First-principles data

* gaseous ZrCpBr2, name: dibromo(cyclopentadienyl)zirconium: G0W0@ωB97X-D3(BJ)//ωB97X-D3(BJ) (remark: not checked against measurements) binding energy of occupied level 1 (counted from the highest, with levels of like energy grouped) 7.0 eV, binding energy of occupied level 2 (counted from the highest, with levels of like energy grouped) 9.5 eV, binding energy of occupied level 3 (counted from the highest, with levels of like energy grouped) 10.0 eV, binding energy of occupied level 4 (counted from the highest, with levels of like energy grouped) 10.6 eV, binding energy of occupied level 5 (counted from the highest, with levels of like energy grouped) 10.6 eV, binding energy of occupied level 6 (counted from the highest, with levels of like energy grouped) 10.8 eV
* gaseous GaCl2(StBu), name: (tert-butanethiolato)dichlorogallium: G0W0@ωB97X-D3(BJ)//ωB97X-D3(BJ) binding energy of occupied level 1 (counted from the highest, with levels of like energy grouped) 9.7 eV
* gaseous SnMe2I2, name: diiododimethyltin: G0W0@ωB97X-D3(BJ)//ωB97X-D3(BJ) binding energy of occupied level 1 (counted from the highest, with levels of like energy grouped) 9.5 eV
* gaseous SF4, name: sulfur tetrafluoride: G0W0@ωB97X-D3(BJ)//ωB97X-D3(BJ) binding energy of occupied level 1 (counted from the highest, with levels of like energy grouped) 12.8 eV, binding energy of occupied level 2 (counted from the highest, with levels of like energy grouped) 15.3 eV, binding energy of occupied level 3 (counted from the highest, with levels of like energy grouped) 15.9 eV, binding energy of occupied level 4 (counted from the highest, with levels of like energy grouped) 17.5 eV, binding energy of occupied level 5 (counted from the highest, with levels of like energy grouped) 17.8 eV, binding energy of occupied level 6 (counted from the highest, with levels of like energy grouped) 18.7 eV